DFT results

Task: estimate the r²SCAN result for Ba2AuO2I (R-3m).
Answer: atomic volume 28.8 Å3/atom

Q: What does r²SCAN give for the cadmium tin telluride CdSn2Te3 (I4/mmm)?
A: The lattice constant a is 4.442 Å and the c lattice constant is 18.75 Å.

Q: What does GGA-PBEsol give for a neutral Al vacancy (site 1 of 3) in Ca2IrPt3Al4 (P-4m2) (30-atom cell)?
A: The density of states N(E) averaged over approximately EF ± 0.4 eV is 0.387 states/eV per atom.

Q: What does r²SCAN give for a (0 1 0) slab of titanium niobium boride Ti2NbB4 (Immm) (d_slab = 8.1 Å)?
A: The mean NN distance is 2.009 Å, the film thickness measured between the outermost atomic centers is 6.564 Å and the minimum interatomic distance is 1.768 Å.

Task: estimate the HSE result for a (0 1 0) slab of beryllium copper gallium selenide BeCuGaSe3 (Cm) (d_slab = 7.7 Å).
Answer: surface formation energy 0.35 J m-2

Q: What does r²SCAN give for the neutral hydrogen interstitial in Zn-Al compound Zn7Al (C2/m) (Al-rich environment, 32 atoms per supercell)?
A: The formation energy E_f is 0.88 eV.

Q: What does r²SCAN give for a (1 0 1) slab of Y-Ni-Zn compound Y3Ni2Zn (P4/mmm) (d_slab = 6.5 Å)?
A: The surface formation energy is 1.51 J m-2.

Q: What does r²SCAN give for a neutral H interstitial in Ca3N (P63/mcm) (24-atom cell)?
A: The density of states N(E) averaged over approximately EF ± 0.4 eV is 0.446 states/eV per atom.

Q: What does AM05 give for a (110) film of RhCu4Al5 (about 9 Å thick ({310} on the underlying cubic axes), with Co for the outermost Cu)?
A: The WF is 3.91 eV.

Task: estimate the PBEsol+D3 result for ordered Al0.125In0.125Ga0.75Te0.75Se0.25 (Cm) (remark: doubtful: it includes the strain energy of another functional's geometry).
Answer: E_f -0.38 eV atom⁻¹

Task: estimate the LDA result for a two-dimensional (2D) nanosheet of ordered Sn0.5Ge0.5S0.5Se1.5 (Cm) (1-layer-thick film) (remark: doubtful).
Answer: ionization potential (IP) 5.77 eV

Q: What does HSE give for a (1 0 0) slab of Sr-Au-In compound SrAuIn (Pnma) (d_slab = 7.7 Å)?
A: The density of states N(E) averaged over approximately EF ± 0.2 eV is 0.591 states/eV per atom.